Calculated properties

Q: What does HSE give for CoPt3Al4 (R3) (at 4.5 GPa)?
A: The DOS within ~0.2 eV of EF is 0.427 states/eV per atom.

Q: What does r²SCAN give for AgFeSb (P4/nmm)?
A: The calculated density is 8.466 g/cc, the mean nearest-neighbour distance is 2.781 Å, the unit-cell edge length a is 4.098 Å, the unit-cell parameter c is 6.667 Å and the mean bond length between the Ag site and its 9 nearest neighbours is 2.863 Å.

Q: What does G0W0+BSE give for Na2AlH5 (P4/mmm)?
A: The refractive index at 589 nm including excitonic effects is 1.766.

Q: What does HSE give for K2PbSnBi2 (P3m1)?
A: The lowest q = 0 optical phonon frequency ν_opt (minus sign if imaginary) is 24.37 1/cm.